| Compound | Space group | Case | Method | Remark | Quadrupole coupling constant eQV_zz/h for titanium-47 [MHz] |
|---|---|---|---|---|---|
| rutile TiO2 | P42/mnm | interstitial H, charge 0, spin 1/2, about C1 symmetry, nucleus: Ti with 6 O at 1.90 to 2.01 Å, 3.56 Å from the atom with the most spin | DD-PBE0 on HSE06 geometries | not checked against measurements | -15.2 |